{"formula": "CaSr5GeO8", "sg": "Immm", "xc": "SevenNet-0+D3(BJ) (machine-learned potential)", "shear sound speed (polycrystalline) [km/s]": 3.433, "elastic-constant Debye temperature TD [K]": 448.4}
{"formula": "KRb3Pd2O4", "sg": "Cm", "xc": "SevenNet-l3i5+D3(BJ) (machine-learned potential)", "shear sound speed (polycrystalline) [km/s]": 2.014, "elastic-constant Debye temperature TD [K]": 257.3}
{"formula": "Y2CuAg", "sg": "Amm2", "xc": "GGA-PBEsol", "shear sound speed (polycrystalline) [km/s]": 1.499, "elastic-constant Debye temperature TD [K]": 179.5}
{"formula": "Ti6Se5O", "sg": "P-62m", "xc": "GGA-PBEsol", "shear sound speed (polycrystalline) [km/s]": 3.725, "elastic-constant Debye temperature TD [K]": 494.3}
{"formula": "HgCd2MgS4", "sg": "Pm", "xc": "GGA-PBEsol", "shear sound speed (polycrystalline) [km/s]": 1.848, "elastic-constant Debye temperature TD [K]": 214.2}
{"formula": "HgAg2SiSTe3", "sg": "Cm", "xc": "GGA-PBEsol", "shear sound speed (polycrystalline) [km/s]": 1.343, "elastic-constant Debye temperature TD [K]": 147.8}
{"formula": "LiVSe3", "sg": "Cm", "xc": "optB88-vdW", "shear sound speed (polycrystalline) [km/s]": 1.465, "elastic-constant Debye temperature TD [K]": 167.3}
{"formula": "Zn2KRbF6", "sg": "Fm-3m", "xc": "GGA-PBEsol", "shear sound speed (polycrystalline) [km/s]": 2.874, "elastic-constant Debye temperature TD [K]": 400.7}
{"formula": "KRbNa2Cd2Te4", "sg": "C222", "xc": "vdW-DF-cx", "shear sound speed (polycrystalline) [km/s]": 1.446, "elastic-constant Debye temperature TD [K]": 148.9}
{"formula": "La2Y2PSbBi2", "sg": "P2/m", "xc": "PET-MAD-S 1.6 (machine-learned potential)", "shear sound speed (polycrystalline) [km/s]": 2.168, "elastic-constant Debye temperature TD [K]": 226.8}
{"formula": "Mo2SrBaO8", "sg": "Pm", "xc": "GGA-PBEsol", "shear sound speed (polycrystalline) [km/s]": 1.868, "elastic-constant Debye temperature TD [K]": 247.5}
{"formula": "GaNa2I3", "sg": "Immm", "xc": "GGA-PBEsol", "shear sound speed (polycrystalline) [km/s]": 1.475, "elastic-constant Debye temperature TD [K]": 152.4}
{"formula": "AuAgY2Ba2Se2Te4", "sg": "Amm2", "xc": "GGA-PBEsol", "shear sound speed (polycrystalline) [km/s]": 1.926, "elastic-constant Debye temperature TD [K]": 208.2}
{"formula": "BiNa3Sb2Te6", "sg": "C2/m", "xc": "PET-MAD-S 1.6 (machine-learned potential)", "shear sound speed (polycrystalline) [km/s]": 1.773, "elastic-constant Debye temperature TD [K]": 184.2}
{"formula": "MgSb2O6", "sg": "C2/m", "xc": "HSE", "shear sound speed (polycrystalline) [km/s]": 3.026, "elastic-constant Debye temperature TD [K]": 435.9}
{"formula": "Ti4S5O", "sg": "C2", "xc": "GGA-PBEsol", "shear sound speed (polycrystalline) [km/s]": 4.007, "elastic-constant Debye temperature TD [K]": 526.3}
{"formula": "AuCuGa2Te2Se2", "sg": "C2", "xc": "GGA-PBEsol", "shear sound speed (polycrystalline) [km/s]": 1.809, "elastic-constant Debye temperature TD [K]": 205.8}
{"formula": "Sn3Mn4Y2Si", "sg": "Amm2", "xc": "SevenNet-l3i5 (machine-learned potential)", "remark": "not the ground state", "shear sound speed (polycrystalline) [km/s]": 2.091, "elastic-constant Debye temperature TD [K]": 261.5}
{"formula": "PtSnO4", "sg": "P2/m", "xc": "GGA-PBEsol", "shear sound speed (polycrystalline) [km/s]": 3.147, "elastic-constant Debye temperature TD [K]": 464.3}
{"formula": "ScNi", "sg": "Cmcm", "xc": "HSE", "shear sound speed (polycrystalline) [km/s]": 2.732, "elastic-constant Debye temperature TD [K]": 359.6}
{"formula": "Zn8S6TeSe", "sg": "Pm", "xc": "GGA-PBEsol", "shear sound speed (polycrystalline) [km/s]": 2.602, "elastic-constant Debye temperature TD [K]": 316.3}
{"formula": "Ni10CrV", "sg": "C2/m", "xc": "PET-OMat-S (machine-learned potential)", "shear sound speed (polycrystalline) [km/s]": 3.334, "elastic-constant Debye temperature TD [K]": 498.9}
{"formula": "AlCo3Ti2", "sg": "P4/mmm", "xc": "GGA-PBEsol", "shear sound speed (polycrystalline) [km/s]": 3.451, "elastic-constant Debye temperature TD [K]": 497.4}
{"formula": "Al2Cs2P2S", "sg": "C2/m", "xc": "HSE12s+SOC", "shear sound speed (polycrystalline) [km/s]": 2.399, "elastic-constant Debye temperature TD [K]": 260.6}